{"formula": "TiSiC2", "sg": "P63mc", "case": "+1% biaxial strain in the (0001) plane", "xc": "PET-OMAD-S (machine-learned potential)", "lowest ω_opt(Γ) (< 0 if imaginary) [cm-1]": 109.8}
{"formula": "4H-Ge", "sg": "P63/mmc", "xc": "PBEsol", "lowest ω_opt(Γ) (< 0 if imaginary) [cm-1]": 42.67}
{"formula": "CsCl-type RuAl", "case": "+2.4% biaxial strain in the (001) plane", "xc": "PBEsol", "lowest ω_opt(Γ) (< 0 if imaginary) [cm-1]": 299.9}
{"formula": "InS", "case": "two-dimensional structure", "xc": "PET-OMAD-S+D3(BJ) (machine-learned potential)", "lowest ω_opt(Γ) (< 0 if imaginary) [cm-1]": 35.61}
{"formula": "Ir2Pd", "sg": "No. 139", "xc": "PBEsol", "lowest ω_opt(Γ) (< 0 if imaginary) [cm-1]": 127.8}
{"formula": "GaBP2", "sg": "No. 115", "xc": "LDA", "lowest ω_opt(Γ) (< 0 if imaginary) [cm-1]": 167.6}
{"formula": "PbSrCrBiSe6", "sg": "No. 216", "xc": "SevenNet-l3i5 (machine-learned potential)", "lowest ω_opt(Γ) (< 0 if imaginary) [cm-1]": -96.22}
{"formula": "PbSrSn2O6", "sg": "No. 25", "xc": "PBE", "lowest ω_opt(Γ) (< 0 if imaginary) [cm-1]": 42.51}
{"formula": "ordered Ta0.5Nb0.5O2", "sg": "No. 113", "xc": "MACE-MPA-0 (machine-learned potential)", "lowest ω_opt(Γ) (< 0 if imaginary) [cm-1]": 96.63}
{"formula": "GeSi2", "sg": "No. 164", "case": "+2% biaxial strain in the (0001) plane", "xc": "r2SCAN", "lowest ω_opt(Γ) (< 0 if imaginary) [cm-1]": 78.08}
{"formula": "marcasite-type FeSe2", "sg": "No. 58", "xc": "WC", "lowest ω_opt(Γ) (< 0 if imaginary) [cm-1]": 147.0}
{"formula": "Mn3B", "sg": "No. 63", "xc": "MACE-MPA-0 (machine-learned potential)", "lowest ω_opt(Γ) (< 0 if imaginary) [cm-1]": 151.3}
{"formula": "AlB2-type YB2", "xc": "PBEsol", "lowest ω_opt(Γ) (< 0 if imaginary) [cm-1]": 356.1}
{"formula": "ordered In0.5Al0.5P0.5As0.5", "sg": "No. 156", "case": "-0.5% biaxial strain in the (0001) plane", "xc": "SevenNet-0+D3(BJ) (machine-learned potential)", "lowest ω_opt(Γ) (< 0 if imaginary) [cm-1]": 64.04}
{"formula": "trigonal Te", "sg": "No. 152", "case": "+2.4% biaxial strain in the (0001) plane, other dimensions held", "xc": "PBE+D3", "lowest ω_opt(Γ) (< 0 if imaginary) [cm-1]": 79.52}
{"formula": "FePtNi2", "sg": "No. 25", "xc": "EAM (force field)", "lowest ω_opt(Γ) (< 0 if imaginary) [cm-1]": 93.74}
{"formula": "GeAl2O4", "sg": "No. 227", "xc": "MACE-MPA-0 (machine-learned potential)", "lowest ω_opt(Γ) (< 0 if imaginary) [cm-1]": 126.5}
{"formula": "ordered W0.5Mo0.5", "sg": "No. 65", "case": "-4.5% biaxial strain in the (001) plane", "xc": "PBEsol", "lowest ω_opt(Γ) (< 0 if imaginary) [cm-1]": 141.4}
{"formula": "TiSnTe4", "sg": "P2/m", "xc": "PBE+D3(BJ)", "lowest ω_opt(Γ) (< 0 if imaginary) [cm-1]": 45.85}
{"formula": "MoSe2", "case": "sheet, +2.4% uniaxial strain in its plane, at right angles to a shortest lattice vector", "xc": "LDA", "lowest ω_opt(Γ) (< 0 if imaginary) [cm-1]": 168.7}
{"formula": "hexagonal CrSi2", "xc": "PBE", "lowest ω_opt(Γ) (< 0 if imaginary) [cm-1]": 201.8}
{"formula": "Cs2PtCl6", "sg": "Fm-3m", "experiment": "refractive index 1.757 (cubic I1_1, at 589 nm)", "xc": "PBE", "lowest ω_opt(Γ) (< 0 if imaginary) [cm-1]": 42.60, "average high-frequency dielectric constant": 2.926, "polarization-averaged long-wavelength refractive index": 1.710, "birefringence n_∥ − n_⊥ relative to the optic axis": 0.000}
{"formula": "FePb2TaO6", "sg": "No. 12", "xc": "PET-OMat-S (machine-learned potential)", "lowest ω_opt(Γ) (< 0 if imaginary) [cm-1]": -33.95}
{"formula": "ordered Ge0.2Si0.8", "sg": "No. 160", "xc": "PBEsol", "lowest ω_opt(Γ) (< 0 if imaginary) [cm-1]": 61.54}